Calculated properties

AlPtHf in No. 189, Ag_Pt (next to 3 Al and 6 Hf), site fraction 1/9 / HSE06 / substitution energy: 2.95 eV
La4HfAs5 in I4, P substituting for As (next to 2 Hf and 4 La), 1 in 15 / HSE06 / substitution energy: -0.07 eV
HfWSi in Pnma, Sc substituting for Hf, 1 in 8 / SevenNet-0 (machine-learned potential) / substitution energy: 0.12 eV
CoRhLa6 in No. 148, Ni_Rh, site fraction 1/4 / SOGGA / substitution energy: 0.95 eV
Mo3WS2Se6 in No. 6, Ta_Mo (site 2 of 3), site fraction 1/6 / r2SCAN+rVV10 / substitution energy: -0.29 eV
GeBi4Te7 in No. 164, Sr_Bi (site 2 of 2), site fraction 1/16 / rVV10 / substitution energy: -2.12 eV
Mg3Ir2ZnSi2 in P3m1, Mn substituting for Mg (next to 4 Ir, 4 Mg and 3 Si), 1 in 12 / HSE06 (remark: doubtful: it includes the strain energy of another functional's geometry) / substitution energy: 0.26 eV
NiBF5 in No. 15, S_F (site 1 of 3), site fraction 1/20 / r2SCAN+rVV10 (remark: not the ground state) / substitution energy: 4.44 eV
Cu2Au3Ge in No. 123, As_Ge, site fraction 1/4 / AM05 (remark: doubtful: it includes the strain energy of another functional's geometry) / substitution energy: 0.28 eV
InCuSiO4 in No. 74, Al_Si, site fraction 1/6 / SevenNet-0 (machine-learned potential) / substitution energy: -0.06 eV
Co2Hf3Ge4 in C2/m, Si substituting for Ge (3-fold site), 1 in 16 / r2SCAN+rVV10 (remark: doubtful: it includes the strain energy of another functional's geometry) / substitution energy: -1.12 eV
cubic antiperovskite ZnFe3C, Ga_Zn, site fraction 1/8 / MS1 (remark: doubtful: it includes the strain energy of another functional's geometry) / substitution energy: -0.51 eV
VTi4C2N3 in No. 160, Sn_Ti (site 1 of 4), site fraction 1/16 / r2SCAN+SOC / substitution energy: 6.94 eV
BaNb4O6 in Cmmm, C substituting for O (4-fold site), 1 in 18 / PBEsol / substitution energy: 4.97 eV
SnHfTe4 in No. 156, Pb_Sn, site fraction 1/4 / r2SCAN+D3(BJ) / substitution energy: 0.51 eV
Mn11Si5 in No. 221, Al_Si (site 1 of 3), site fraction 1/10 / r2SCAN+rVV10 (remark: doubtful: the cells may be in different spin or electronic states, so their differences needn't come from the stated change) / substitution energy: -1.80 eV
Pt3Al in P4/mbm, Sc substituting for Pt (site 3 of 3), 1 in 24 / r2SCAN+D3(BJ) (remark: doubtful: a label or description may not fit the structure that was computed) / substitution energy: -2.34 eV
IrLaSr in No. 156, Y_La, site fraction 1/9 / HSE06 / substitution energy: 0.25 eV
barium oxide in No. 136, Sr_Ba, site fraction 1/16 / r2SCAN+D3(BJ) (remark: doubtful: it includes the strain energy of another functional's geometry) / substitution energy: -0.21 eV
indium nitride, P_In, site fraction 1/24 / HSE06 (remark: doubtful: it includes the strain energy of another functional's geometry) / substitution energy: 0.21 eV
NaH4O2I in No. 2, Se_I, site fraction 1/6 / PET-OMat-S (machine-learned potential) / substitution energy: 2.02 eV
RhAgCaH6 in No. 216, Ir_Rh, site fraction 1/4 / SCAN (remark: doubtful: it includes the strain energy of another functional's geometry) / substitution energy: -0.53 eV
ZnPdMgSr in No. 160, K_Sr, site fraction 1/13 / HSE06 / substitution energy: 1.16 eV
Pt5PdZn2 in Pbam, Cd substituting for Zn, 1 in 8 / r2SCAN / substitution energy: 0.52 eV
RhVTa2 in No. 131, W_Ta, site fraction 1/16 / SG4 (remark: doubtful: it includes the strain energy of another functional's geometry) / substitution energy: 0.40 eV
L12 Pd3Fe, Be_Pd, site fraction 1/24 / PBEsol / substitution energy: -0.25 eV
AgCuGa in P-6m2, In substituting for Ga, 1 in 12 / PET-MAD-S 1.6 (machine-learned potential) / substitution energy: 0.29 eV
Bi2O2Se in I4/mmm, S substituting for Se, 1 in 5 / SevenNet-l3i5+D3(BJ) (machine-learned potential) / substitution energy: -0.04 eV
beta′-molybdenum(VI) oxide, Ru_Mo (site 2 of 2), site fraction 1/8 / MS1 (remark: doubtful: it includes the strain energy of another functional's geometry) / substitution energy: 5.63 eV
Mg2BeCdS4 in R3m, In substituting for Cd (site 1 of 2), 1 in 6 / r2SCAN+rVV10 (remark: doubtful: it includes the strain energy of another functional's geometry) / substitution energy: 1.32 eV
Ag2KRb3Sb2 in No. 6, Sr_K, site fraction 1/4 / r2SCAN (remark: doubtful) / substitution energy: 0.27 eV
cubic Laves phase Cr2Ta, Sc_Ta, site fraction 1/8 / PBEsol / substitution energy: 0.42 eV